Calculated properties

rhombohedral AlGaP2 (R3m, rhombohedral), neutral Al-on-Ga antisite, 28-atom supercell, elemental reference states
functional: BLYP
remark: doubtful: it includes the strain energy of another functional's geometry
defect formation enthalpy ΔHf: -0.9 eV

β-Si3N4 (P63/m), neutral N vacancy (site 2 of 2), 28-atom cell, Si-rich
functional: SevenNet-l3i5 (machine-learned potential)
defect formation enthalpy ΔHf: 3.3 eV

hexagonal NaSb3F10 (P6_3, hexagonal), neutral F vacancy defect (site 2 of 4), 28-atom supercell, elemental reference states
functional: WC
remark: doubtful: it includes the strain energy of another functional's geometry
defect formation enthalpy ΔHf: 4.6 eV

Pd5InAs (P4/mmm), neutral In vacancy, 28-atom cell, from the pure elements
functional: DFT (PBEsol)
defect formation enthalpy ΔHf: 3.6 eV

trigonal WSnS2TeSe (P3m1, trigonal), neutral Se vacancy defect, 24-atom supercell, elemental reference states
functional: vdW-DF-cx
remark: doubtful: it includes the strain energy of another functional's geometry
defect formation enthalpy ΔHf: 0.5 eV

monoclinic Mo3WSe3Te5 (Pm, monoclinic), neutral Te vacancy defect (site 3 of 5), 24-atom supercell, elemental reference states
functional: PBE+D3(BJ)
defect formation enthalpy ΔHf: 2.9 eV

FePTe3, neutral P-on-Te antisite in a sheet, 30-atom supercell, elemental reference states
functional: DFT (r2SCAN)
remark: doubtful: it includes the strain energy of another functional's geometry
defect formation enthalpy ΔHf: 0.4 eV

monoclinic Ni4SiGe3 (Pm, monoclinic), neutral Si vacancy defect, 32-atom supercell, elemental reference states
functional: DFT (PBEsol)
defect formation enthalpy ΔHf: 2.4 eV

trigonal ZrHf3Se8 (P-3m1, trigonal), neutral Hf vacancy defect (site 2 of 2), 36-atom supercell, elemental reference states
functional: DFT (PBE)
remark: doubtful: it includes the strain energy of another functional's geometry
defect formation enthalpy ΔHf: 7.2 eV

orthorhombic VWNb2O8 (Cmm2, orthorhombic), neutral Nb vacancy defect (site 2 of 2), 24-atom supercell, elemental reference states
functional: DFT (PBEsol)
remark: not the ground state
defect formation enthalpy ΔHf: 3.7 eV

rhombohedral Ba2PCl (R-3m, rhombohedral), neutral P-on-Cl antisite, 28-atom supercell, elemental reference states
functional: DFT (PBEsol)
remark: doubtful: it includes the strain energy of another functional's geometry
defect formation enthalpy ΔHf: 4.2 eV

trigonal Ta2ZrC3 (P-3m1, trigonal), neutral Zr vacancy defect, 24-atom supercell, elemental reference states
functional: PET-OMat-S (machine-learned potential)
defect formation enthalpy ΔHf: 5.6 eV

2H-MoS2 (P63/mmc), neutral S interstitial, 24-atom cell, S-rich
functional: DFT-LDA
remark: doubtful: it includes the strain energy of another functional's geometry
defect formation enthalpy ΔHf: 1.8 eV

Ir5CoAl6 (Cmmm), neutral Al-on-Ir antisite (site 3 of 3), 36-atom cell, from the pure elements
functional: DFT (PBE)
defect formation enthalpy ΔHf: 2.3 eV

trigonal Al2PSb (P3m1, trigonal), neutral Al vacancy defect (next to 1 P and 3 Sb), 36-atom supercell, elemental reference states
functional: DFT (r2SCAN)
remark: doubtful
defect formation enthalpy ΔHf: 2.2 eV

Ga13C2 (R-3m), neutral Ga vacancy (next to 6 Ga), 30-atom cell, Ga-rich
functional: DFT (PBEsol)
defect formation enthalpy ΔHf: 1.8 eV

K3NbO8 (I-42m), neutral O vacancy (3-fold site), 24-atom cell, from the pure elements
functional: r²SCAN+D3(BJ)
defect formation enthalpy ΔHf: -0.1 eV

monoclinic Ti2SrBaO6 (Cm, monoclinic), neutral O vacancy defect (site 3 of 4), 30-atom supercell, elemental reference states
functional: DFT (PBEsol)
remark: doubtful: it includes the strain energy of another functional's geometry
defect formation enthalpy ΔHf: 5.4 eV

rock-salt InP (Fm-3m), neutral In-on-P antisite, 32-atom cell, In-rich
functional: PBE+D3(BJ)
remark: doubtful: it includes the strain energy of another functional's geometry
defect formation enthalpy ΔHf: 0.4 eV

monoclinic ZrGe2Si3N8 (Pm, monoclinic), neutral N vacancy defect (site 8 of 8), 42-atom supercell, elemental reference states
functional: r²SCAN+rVV10
remark: doubtful: it includes the strain energy of another functional's geometry
defect formation enthalpy ΔHf: 3.3 eV

rhombohedral HfSiC2 (R3m, rhombohedral), neutral Si vacancy defect, 28-atom supercell, elemental reference states
functional: DFT (PBE)
remark: doubtful: it includes the strain energy of another functional's geometry
defect formation enthalpy ΔHf: 6.8 eV

Cd3Zn3S2Te4 (P3m1), neutral Te-on-S antisite (next to 4 Cd), 36-atom cell, from the pure elements
functional: PBE+D3(BJ)
remark: doubtful: it includes the strain energy of another functional's geometry
defect formation enthalpy ΔHf: 0.6 eV

tetragonal BAlAs2 (P-4m2, tetragonal), neutral As vacancy defect, 32-atom supercell, elemental reference states
functional: DFT (PBE)
defect formation enthalpy ΔHf: 2.4 eV

rock-salt TaC, neutral C vacancy defect, 32-atom simulation cell, C-rich chemical potentials
functional: MACE-MPA-0 (machine-learned potential)
defect formation enthalpy ΔHf: 0.2 eV

SnSiC2 (P3m1), neutral Si vacancy (site 1 of 3), 36-atom cell, from the pure elements
functional: DFT (PBEsol)
defect formation enthalpy ΔHf: 7.2 eV

hexagonal HfTaC2 (P-6m2, hexagonal), neutral Hf vacancy defect, 32-atom supercell, elemental reference states
functional: optB88-vdW
remark: doubtful: it includes the strain energy of another functional's geometry
defect formation enthalpy ΔHf: 6.5 eV

monoclinic Al3Ga2InN6 (Cm, monoclinic), neutral Ga vacancy defect (site 2 of 2), 36-atom supercell, elemental reference states
functional: PBE+D3(BJ)
remark: doubtful: it includes the strain energy of another functional's geometry
defect formation enthalpy ΔHf: 7.1 eV

6H-SiC (P6_3mc, hexagonal), neutral C vacancy defect (site 2 of 3), 48-atom simulation cell, C-rich chemical potentials
functional: WC
remark: doubtful: it includes the strain energy of another functional's geometry
defect formation enthalpy ΔHf: 4.0 eV

trigonal Mg3Sb2 (P-3m1, trigonal), neutral Sb vacancy defect, (0001) biaxial strain ε = -1.5%, 45-atom cell, Mg-rich limit
functional: BLYP
remark: doubtful: it includes the strain energy of another functional's geometry
defect formation enthalpy ΔHf: 0.7 eV

monoclinic Al3Zr (C2/m, monoclinic), neutral interstitial B, 32-atom simulation cell, Al-rich chemical potentials
functional: LAK
remark: doubtful: it includes the strain energy of another functional's geometry
defect formation enthalpy ΔHf: 1.5 eV

rhombohedral InAl3O6 (R3, rhombohedral), neutral interstitial Al, 40-atom supercell, elemental reference states
functional: DFT (PBE)
defect formation enthalpy ΔHf: 4.7 eV

monoclinic Zr6CN5 (P2/m, monoclinic), neutral Zr vacancy defect (site 3 of 4), 24-atom supercell, elemental reference states
functional: PET-OMat-S (machine-learned potential)
defect formation enthalpy ΔHf: 4.2 eV